Mg6GaBi (space group Amm2); DFT-r2SCAN; plasma frequency ω_p 5.26 eV; r.m.s. Fermi speed 8.21 ×10⁵ m/s; ρλ 15.3 ×10⁻¹⁶ Ω m²; lowest Drude plasma frequency 4.99 eV; highest plasma frequency ω_p in any direction 5.67 eV; ρ_0λ along the best axis 13.8 ×10⁻¹⁶ Ω m²
AuSn5As4 (space group I4/mmm); DFT-r2SCAN; volume per atom 24 A^3/atom